Computed values

Q: What does r²SCAN+rVV10 give for orthorhombic ZrTa2C2(011) surface (Immm, No. 71)?
A: The surface formation energy is 3.0 J/m2.

Q: What does r²SCAN give for triclinic FeAl8Si7O28(1-11) surface (P1, No. 1)?
A: The surface formation energy is 1.1 J/m2.

Q: What does r²SCAN give for triclinic LiAg15Ga16Se24S8(110) surface (P1, No. 1)?
A: The surface formation energy is 0.4 J/m2.

Q: What does r²SCAN+rVV10 give for the (110) surface of In2SnS (I-42d)?
A: The surface formation energy is 0.5 J/m2.

Task: estimate the r²SCAN+rVV10 result for the (10-2) surface of Ag3SeF2 (P21/c).
Answer: surface formation energy 0.5 J/m2

Task: estimate the r²SCAN result for monoclinic Ba3MgSi2O8(001) surface (C2/c, No. 15).
Answer: surface formation energy 0.9 J/m2

Task: estimate the RPBE result for monoclinic AgSn2As3(021) surface (Cc, No. 9).
Answer: surface formation energy 0.3 J/m2

Q: What does r²SCAN give for the (111) surface of Y2NiInGe5 (Amm2) (no spin)?
A: The surface formation energy is 0.9 J/m2.

Q: What does r²SCAN+rVV10 give for tetragonal Ag2CuSnS4(102) surface (I-42m, No. 121)?
A: The surface formation energy is 0.6 J/m2.

Task: estimate the r²SCAN result for the (131) surface of RuIr5 (Cmmm).
Answer: surface formation energy 2.6 J/m2

Task: estimate the r²SCAN+rVV10 result for monoclinic Ag4SnSe5(110) surface (P2_1/c, No. 14) (remark: perhaps lowered by a distortion).
Answer: surface formation energy 0.3 J/m2

Task: estimate the r²SCAN result for orthorhombic YHgCd2(041) surface (Cmcm, No. 63).
Answer: surface formation energy 0.8 J/m2